Simulation summary

| crystal | space group | system | theory | calculated bandgap [eV] | experiment |
|---|---|---|---|---|---|
| tetragonal Al4RuZr5 | P4/mmm, tetragonal | - | HSEsol | 0.00 | - |
| tetragonal Cu2BaS2 | I4_1/amd, tetragonal | -3% (001) biaxial strain, out-of-plane dimension fixed | HSE03 | 2.40 | unstrained Cu2BaS2 (α, Pnma): band gap 2.3 eV |